{"formula": "Rb2AuCuSe2", "sg": "C2/m, monoclinic", "case": "+2% uniaxial strain along [100]", "xc": "PBEsol", "calculated minimum direct band gap [eV]": 1.341}
{"formula": "Y2O2Te", "sg": "P-3m1", "xc": "HSE06", "calculated minimum direct band gap [eV]": 1.586, "direction-averaged hole mass m_h (harmonic mean) [m_e]": 0.367}
{"formula": "P2Te2O7", "sg": "C2/m, monoclinic", "xc": "DD-r2SCANH+SOC", "calculated minimum direct band gap [eV]": 3.556}
{"formula": "Li3Ti3Ir3SnSi2", "sg": "Imm2, orthorhombic", "xc": "DSH", "calculated minimum direct band gap [eV]": 1.854}